Simulation summary

* monoclinic Ba₂SrIn₂As₄ in C2/m: DFT (r2SCAN) polycrystalline shear wave velocity 1.982 km/s, Debye temperature from elastic wave velocities 210.5 K
* tetragonal Y₄ScAs₅ in I4/m: hybrid DFT (HSE06) density of states within about 0.2 eV of the Fermi energy 0.061 states/eV per atom
* orthorhombic MgHg₂S₃ in Cmc2₁: DFT (LDA) calculated bandgap energy 0.69 eV
* hexagonal Mg₃RuPd₂Ge₃ in P6̄2m: PET-OMat-S (machine-learned potential) elastic constant C44 41.83 GPa, ν_VRH 0.326, isotropic aggregate V_P 4.733 km/s, polycrystalline shear wave velocity 2.405 km/s, Debye temperature from elastic wave velocities 315.8 K
* tetragonal IrRh₄ in I4/m, (1 1 0) slab, 4.2 Å thick: EV93 density of states within about 0.2 eV of the Fermi energy 2.244 states/eV per atom
* tetragonal HfNbTi₃C₅ in I4mm: hybrid DFT (HSE06) calculated bandgap energy 0.00 eV
* orthorhombic indium antimony telluride (In₃SbTe₂) in Immm, (1 0 0) slab, 6.5 Å thick: hybrid DFT (HSE06) density of states within about 0.2 eV of the Fermi energy 0.476 states/eV per atom
* TiV2N in P4/nmm: hybrid DFT (HSE06) density of states within about 0.4 eV of the Fermi energy 0.560 states/eV per atom
* monoclinic Ti₁₁Sb₅ in C2, bismuth dopant on an antimony site (Bi_Sb) (site 1 of 2), 1 out of 10: HSE12 density of states within about 0.4 eV of the Fermi energy 0.531 states/eV per atom
* Mg9InGa2 in P4/mmm, Ge substituting for Ga, 1 in 8: r2SCAN-L density of states within about 0.4 eV of the Fermi energy 0.394 states/eV per atom
* tetragonal RbO₄I in I4₁/a, (0 0 1) slab, 12.9 Å thick: hybrid DFT (HSE06) average nearest-neighbor distance 1.962 angstrom, vertical distance between the film's topmost and bottommost nuclei 11.74 angstrom, closest atom–atom distance 1.757 angstrom
* monoclinic Nb₂TaMo₃W₃ in Cm: hybrid DFT (HSE06) (remark: doubtful: it includes the strain energy of another functional's geometry) E_form -0.09 eV per atom
* tetragonal Pd₃ZnIn₂ in P4/mmm, (1 0 1) slab, 9.0 Å thick: DFT-PBEsol surface formation energy 1.46 J m⁻²
* TiIr4Zn2Ga in P4/mmm: PBEsol+DMFT maximum PM-phase persistent d-shell moment 0.044 μB, max. instantaneous d moment 1.524 μB
* hexagonal pentacopper silicide (Cu₅Si) in P6̄2m, neutral silicon monovacancy (V_Si), 36 atoms per supercell: DFT (r2SCAN) density of states within about 0.4 eV of the Fermi energy 0.291 states/eV per atom
* lime (calcia), germanium dopant on an oxygen site (Ge_O), 1 out of 27: DFT-PBEsol calculated largest spacing between adjacent energy levels near the Fermi level 1.473 eV, calculated E_LUMO − E_HOMO 0.000 eV [experiment: undoped CaO (Fm-3m): band gap 7.0 eV]